Crystal & Symmetry & Theory & Remark & Formation energy [eV per atom] \\
\hline
rhombohedral Al2As7Ga2In3 & R3m & PET-OMat-S+D3(BJ) (machine-learned potential) & - & -0.24 \\
hexagonal HfTe2 & P6_3mc & rVV10 & - & -0.75 \\
LaYO2Te & I4mm & HSE06 & - & -3.20 \\
tetragonal AsBaMn & P4/nmm & PBEsol & - & -0.57 \\
monoclinic At6F3LaY2 & Cm & MS2 & doubtful: it includes the strain energy of another functional's geometry & -2.37 \\
tetragonal Al3Ru4Ti & P4/mmm & HSE06 & doubtful: it includes the strain energy of another functional's geometry & -0.91 \\
tetragonal AgSbSn2 & P4/mmm & r2SCAN+rVV10+SOC & - & 0.21 \\
cubic AuBaBiSr & F-43m & r2SCAN+rVV10 & - & -1.00 \\